compound & space group & functional & energy of mixing from Pt and Pd in the Fm-3m structure [meV/atom] \\
\hline
PdPt3 & Pm-3m & DFT-LDA & -26.00 \\